HSE06 run on monoclinic hafnium oxide, point defect Os_Hf, charge +1, spin 3/2, about C1 symmetry, nucleus: Hf with 7 O at 2.04 to 2.21 Å, 3.19 Å from the atom with the most spin finished: net spin on the atom (in its Voronoi cell) = 0.003 electrons, net s spin on the atom (in its PAW sphere) = 0.001 electrons, net p spin on the atom (in its PAW sphere) = 0.001 electrons
r2SCAN on HSE06 geometries run on 4H-silicon carbide, point defect Ca_Si, 4H polytype, charge 0, spin 1, on the quasi-cubic site of Si, about Cs symmetry, nucleus: C with 4 Si at 1.87 to 1.90 Å, 2.76 Å from the atom with the most spin, mean of 2 alike finished: net spin on the atom (in its Voronoi cell) = 0.060 electrons